Computed values

Calculations on H adatom on Mo(110) precovered with 9.1 C atoms per nm² (slab cell with a surface area of 1.75 nm²) with rev-vdW-DF2 (remark: the surface itself rearranges; the layer rearranges into a lower form than its reference; may include a further rebuilding of the surface) yield a shortest adsorbate-to-substrate H–Mo bond distance of 1.91 Å.